[HSE06] Mg3Sc4Rh [P4/mmm], (110) surface, 11.5 Å film (remark: doubtful): spin polarization near the Fermi level = 4.66 %
[BLYP] HfScSb [No. 129]: electronic density of states near the Fermi level (within about 0.4 eV) = 0.836 states/eV per atom
[MACE-MPA-0 (machine-learned potential)] InAuMg [No. 216] (remark: without LO-TO splitting): maximum zone-center phonon frequency (no LO-TO splitting) = 177 1/cm
[HSE06] Al₃AgTi₂ [No. 156], neutral antisite Ti on the Ag sublattice (TiAg), 24-atom cell, chemical potentials of the pure elements (remark: doubtful: it includes the strain energy of another functional's geometry): defect formation enthalpy ΔH_f = 0.00 eV
[SOGGA] HfCo₂CSi [No. 63]: electronic density of states near the Fermi level (within about 0.4 eV) = 0.719 states/eV per atom
[HSE06] CoAg3Cu2 [C2/m], (100) surface, 12.3 Å film: electronic density of states near the Fermi level (within about 0.2 eV) = 0.237 states/eV per atom, spin polarization near the Fermi level = -5.99 %, maximum spin magnetic moment on a single atom = 2.010 Bohr magnetons
[PBEsol] NbTa₂P [No. 63], (010) facet, 9.6 Å thick film: surface energy = 2.78 J/m²
[r²SCAN] ZnAg₂ScF₇ [No. 44]: a = 7.445 Å, lattice parameter b = 10.61 Å, cell parameter along the c axis = 7.789 Å
[HSE06] Al₅Ag₃ [No. 8] (remark: doubtful: it includes the strain energy of another functional's geometry): enthalpy of formation = -0.04 eV atom⁻¹
[SevenNet-l3i5+D3(BJ) (machine-learned potential)] Tl₂ZnMgCs₂F₈ [No. 38]: Voigt–Reuss–Hill shear modulus = 13.18 GPa, polycrystalline Young's modulus (Hill) = 34.84 GPa, largest normal-mode wavenumber at the simulation cell's Brillouin-zone center = 447.5 1/cm, E_mix (ref. CsMgTlF₄ and CsZnTlF₄, both I4mm) = -0.025 meV/atom, ν (Hill average) = 0.322, polycrystalline longitudinal sound velocity = 2.907 km s⁻¹
[HSE06] TiAl₂SrO₆ [No. 15], (100) facet, 7.8 Å thick film: VBM depth below vacuum = 8.05 eV
[HSE06] Ga₃TeSeS, Al substituting for Ga (AlGa) (next to 1 Ga, 1 S and 2 Te) in a sheet, 8.33% Al-doped (remark: doubtful): EA = 3.47 eV
[PET-OMat-S (machine-learned potential)] Ta2W3Mo2 [R-3m]: lowest Γ-point phonon frequency excluding acoustic modes (imaginary reported as negative) = 132.0 1/cm
[HSE06+D3(BJ)] BiAt [No. 12], Te substituting for Bi (TeBi) (5-fold site), substituted fraction x = 1/12: total magnetic moment per cell = 1 Bohr magnetons, maximum spin magnetic moment on a single atom = 0.457 Bohr magnetons
[r²SCAN] BaLiSb [No. 194], neutral Sb vacancy (VSb), 24-atom cell, chemical potentials of the pure elements (remark: doubtful: it includes the strain energy of another functional's geometry): defect formation enthalpy ΔH_f = 4.29 eV
[PBEsol] Zn₂IrTa [No. 216], (110) facet, 10.9 Å thick film: work function Φ = 4.74 eV
[HSE06] Ti₃WHfC₅ [No. 160], neutral Ti vacancy (VTi) (site 3 of 3), 40-atom cell, chemical potentials of the pure elements (remark: doubtful: it includes the strain energy of another functional's geometry): defect formation enthalpy ΔH_f = 10.24 eV
[WC] Heusler AlCo₂Ti [No. 225], (110) facet, 6.1 Å thick film (remark: doubtful: it includes the strain energy of another functional's geometry): surface energy = 2.48 J/m²
[PBEsol] CuTiZr₂, (110)-oriented film, thickness ~11 Å, Au replacing the outermost Cu atoms: mean NN distance = 2.820 Å, thickness between the outermost atoms = 8.861 Å, separation between a replacement atom and the closest atom in the rest of the thin film = 2.807 Å
[PBEsol] TlHCl₂ [No. 11], two-dimensional (2D) nanosheet, 3L: EA = 3.58 eV
[HSE06] MgFr₂H₄ [No. 139], neutral Mg vacancy (VMg), 63-atom host supercell (remark: doubtful: the cell's symmetry or starting geometry may have kept it from a lower structure): calculated largest energy gap near the Fermi level = 3.277 eV, total magnetic moment per cell = 2 Bohr magnetons, maximum spin magnetic moment on a single atom = 0.511 Bohr magnetons
[SevenNet-l3i5 (machine-learned potential)] BiAuPtBaSb [No. 11]: Voigt–Reuss–Hill shear modulus = 12.27 GPa, polycrystalline Young's modulus (Hill) = 34.47 GPa, ν (Hill average) = 0.405, polycrystalline longitudinal sound velocity = 2.709 km s⁻¹, v_t (polycrystal) = 1.082 km s⁻¹, Debye temperature from elastic constants = 121.3 K
[PBEsol] Hf2SSe3, sheet: EA = 5.12 eV
[r²SCAN+rVV10] Ga₂AlCo₃Mn₃Ta₃ [No. 44]: E_mix (ref. TaMnCoGa and TaMnCoAl, both F4̄3m) = -0.878 meV/atom